Calculated properties

| Crystal | Case | Functional | Remark | Result |
|---|---|---|---|---|
| pair of neutral Cl and Ir atoms in vacuum | lowest electronic state found, relative to the separated-atom limit | scalar-relativistic PBE0 | not checked against measurements; lacks spin-orbit coupling, which matters here | V(r = 1.6 Å) 3.305 eV; V(r = 1.8 Å) -1.656 eV; V(r = 2 Å) -3.214 eV |
| pair of neutral Ti and Ag atoms in vacuum | lowest electronic state found, relative to the separated-atom limit | scalar-relativistic PBE0 | not checked against measurements | V(r = 0.25 Å) 10594.7 eV; V(r = 0.3 Å) 6942.5 eV; V(r = 0.35 Å) 4662.3 eV; V(r = 0.4 Å) 3262.1 eV; V(r = 0.45 Å) 2351.8 eV; V(r = 0.5 Å) 1740.8 eV |
| pair of neutral Co and Re atoms in vacuum | lowest electronic state found, relative to the separated-atom limit | scalar-relativistic r2SCAN | not checked against measurements | V(r = 0.7 Å) 708.7 eV; V(r = 0.8 Å) 393.4 eV; V(r = 0.9 Å) 225.6 eV |
| pair of neutral Cr and La atoms in vacuum | lowest electronic state found, relative to the separated-atom limit | scalar-relativistic MP2 | not checked against measurements | V(r = 0.9 Å) 236.5 eV; V(r = 1 Å) 142.8 eV; V(r = 1.1 Å) 88.08 eV; V(r = 1.2 Å) 54.47 eV; V(r = 1.8 Å) 1.520 eV; V(r = 2 Å) 0.703 eV |
| an isolated pair of neutral Hf and Au atoms | lowest electronic state found, relative to the separate atoms | scalar-relativistic PBE0 | not checked against measurements; lacks spin-orbit coupling, which matters here | V(r = 1.1 Å) 183.6 eV; V(r = 1.2 Å) 115.0 eV; V(r = 1.3 Å) 72.57 eV; V(r = 1.4 Å) 45.81 eV; V(r = 1.5 Å) 28.70 eV; V(r = 1.6 Å) 17.66 eV |
| an isolated pair of neutral P and Ar atoms | lowest electronic state found, relative to the separate atoms | scalar-relativistic CCSD(T) | not checked against measurements | V(r = 2.8 Å) 0.358 eV; V(r = 3 Å) 0.176 eV; V(r = 3.25 Å) 0.062 eV; V(r = 3.5 Å) 0.013 eV |
| pair of neutral Li and Mg atoms in vacuum | lowest electronic state found, relative to the separated-atom limit | scalar-relativistic CCSD(T) | not checked against measurements | V(r = 1.2 Å) 8.884 eV; V(r = 1.3 Å) 6.977 eV; V(r = 1.4 Å) 5.554 eV; V(r = 1.5 Å) 4.438 eV; V(r = 1.6 Å) 3.540 eV; V(r = 1.8 Å) 2.229 eV |
| pair of neutral Ni and Pt atoms in vacuum | lowest electronic state found, relative to the separated-atom limit | scalar-relativistic r2SCAN | not checked against measurements; lacks spin-orbit coupling, which matters here | V(r = 1.6 Å) 5.153 eV; V(r = 1.8 Å) -0.836 eV; V(r = 2 Å) -2.856 eV |
| pair of neutral B and Sc atoms in vacuum | lowest electronic state found, relative to the separated-atom limit | scalar-relativistic LDA | not checked against measurements | V(r = 1.4 Å) 0.652 eV; V(r = 1.5 Å) -0.634 eV; V(r = 1.6 Å) -1.464 eV; V(r = 1.8 Å) -2.728 eV |
| pair of neutral B and Ca atoms in vacuum | lowest electronic state found, relative to the separated-atom limit | scalar-relativistic Hartree-Fock | not checked against measurements | V(r = 0.8 Å) 72.32 eV; V(r = 0.9 Å) 45.28 eV; V(r = 1 Å) 29.23 eV; V(r = 1.1 Å) 19.78 eV; V(r = 1.2 Å) 14.16 eV; V(r = 1.3 Å) 10.68 eV |
| pair of neutral Cl and Hf atoms in vacuum | lowest electronic state found, relative to the separated-atom limit | scalar-relativistic MP2 | not checked against measurements | V(r = 0.9 Å) 202.5 eV |
| pair of neutral As and Au atoms in vacuum | lowest electronic state found, relative to the separated-atom limit | scalar-relativistic LDA | not checked against measurements | V(r = 1.4 Å) 28.82 eV; V(r = 1.5 Å) 16.46 eV; V(r = 1.6 Å) 8.590 eV; V(r = 1.8 Å) 0.476 eV; V(r = 2 Å) -2.523 eV; V(r = 2.2 Å) -3.347 eV |